Computed values

| Compound | Space group | Method | Result |
|---|---|---|---|
| Zr2NiRuSi2 | Pmc21 | DFT (r2SCAN) | mean energy for a set of vacant lattice sites 2.15 eV |
| orthorhombic Cl2CsPrTe | Pnma, no. 62 | r²SCAN+rVV10 | vertical energy gap from the conduction band edge to the next band up 0.07 eV; minimum energy spacing between the highest and second-highest valence bands near the band edge 0.00 eV; effective hole mass mh* along the direction of smallest mass 0.38 m_0; effective hole mass mh* along the direction of largest mass 18.38 m_0; energy separation between the VBM and the opposite-spin valence band edge 0.00 eV; energy separation between the highest and second-highest valence bands at the VBM k-point 0.05 eV |
| PrCo2B2 | I4/mmm | DFT (r2SCAN) | ρ_calc 7.23 g/cm3; energy relative to competing phases -66 meV per atom; D(EF) 0.38 per eV per atom |
| Au2Ti7N6 | P-3m1 | DFT (r2SCAN) | magnetic moment per atom 0.0 Bohr magnetons per atom |